First-principles data

Formula; Space group; Functional; Remark; Energy of mixing ΔE_mix (reference states: PbBrI and PbBrCl, both in space group P21/m) [meV atom⁻¹]
Pb4Br4ICl3; Cm; rSCAN; doubtful: it includes the strain energy of another functional's geometry; 23.94
Pb4Br4I3Cl; Cm; PET-OMAD-S (machine-learned potential); doubtful: it includes the strain energy of another functional's geometry; 8.868